Computed values

With HSE, we obtain for SnBa₃O₄ (Pmn2₁) a calculated minimum vertical gap between the valence and conduction bands of 3.57 eV, a calculated band gap with SOC of 2.90 eV and a calculated lowest direct bandgap including spin-orbit interaction of 3.54 eV.
Calculations on Pb₂CdMgRb₄ (C2/m) with r²SCAN yield a calculated minimum vertical gap between the valence and conduction bands of 0.48 eV and a calculated band gap with SOC of 0.21 eV.
With HSE, we obtain for CuGaTiTe3 (P21/m) a calculated minimum vertical gap between the valence and conduction bands of 0.19 eV, a calculated band gap with SOC of 0.11 eV and a calculated lowest direct bandgap including spin-orbit interaction of 0.14 eV.
Calculations on Cu₂YGdO₂Se₂ (P4mm) with HSE yield a calculated minimum vertical gap between the valence and conduction bands of 2.44 eV.
With HSE, we obtain for NiBa₂PoO₆ (C2/m) a calculated minimum vertical gap between the valence and conduction bands of 2.09 eV and a calculated band gap with SOC of 2.12 eV.
Calculations on Ta₃LaO₉ (P2₁/m) with HSE yield a calculated minimum vertical gap between the valence and conduction bands of 4.80 eV, a calculated band gap with SOC of 4.65 eV and a calculated lowest direct bandgap including spin-orbit interaction of 4.77 eV. As measured, Ta3LaO9 (perovskite) has a band gap of 3.87 eV.
With HSE, we obtain for C₈H₁₀ClN₃O₂ (P-1) a calculated minimum vertical gap between the valence and conduction bands of 3.95 eV and a calculated band gap with SOC of 3.94 eV.
With HSE, we obtain for W₃Gd₂O₁₂ (Pbcn) a calculated minimum vertical gap between the valence and conduction bands of 6.23 eV and a calculated band gap with SOC of 6.15 eV.